DFT results

a 3-atom Sb cluster on bare GaAs(110), lowest form found, unreacted with the surface by rev-vdW-DF2 (remark: the same calculation in r2SCAN+rVV10 missed its lab check) -> binding energy per atom against isolated adatoms (positive if bound) 0.52 eV, energy to detach one atom as an isolated adatom 0.77 eV, binding energy per atom against free atoms (positive if bound) 2.62 eV
reaction Ti(N(CH3)2)3(Cp)* → Ti(cyclo[CCHCHCHCH])(N(CH3)2)3* + H* on Si-terminated C54-TiSi2(111) precovered with 13.2 H per nm², surface cell area 1.82 nm² by harmonic transition-state theory on rev-vdW-DF2 (remark: this method missed its lab check on clean surfaces' barriers; the surface itself rearranges; the layer rearranges into a lower form than its reference; the layer has a lower arrangement that the search missed; counts from the reactant's rearranged layer; the top may be too high, as its layer is in a higher form than the reactant's; the search may have missed a lower arrangement of the layer; may include a further rebuilding of the surface; may be too fast, as any rise to the separated fragments isn't counted) -> log10 of the forward rate constant in s⁻¹ (200 °C) -0.4, log10 of the forward rate constant in s⁻¹ (300 °C) 1.3, log10 of the forward rate constant in s⁻¹ (400 °C) 2.6
single-atom F adsorbate on the mixed Al+Ru termination of RuAl(110) by detailed balance with unit sticking on r2SCAN+rVV10//rev-vdW-DF2 (remark: the same calculation in rev-vdW-DF2 missed its lab check on binding energies; the slab's lower magnetic state isn't used) -> log10 of the desorption rate constant in s⁻¹ (200 °C) -34.1, log10 of the desorption rate constant in s⁻¹ (300 °C) -25.6, log10 of the desorption rate constant in s⁻¹ (400 °C) -19.7
Cu (Fm-3m), adsorbed atomic B on the (100) surface, unreconstructed, with the step along [011], on the vicinal (9 -1 1) surface with terraces 11.4 Å wide, one B per 7.6 Å of step, with B at the step, bonded to 2 Cu of the step's foot and 2 Cu of the terrace by r2SCAN+rVV10 on rescaled PBEsol geometries (remark: not checked against measurements) -> energy relative to its best terrace site -0.04 eV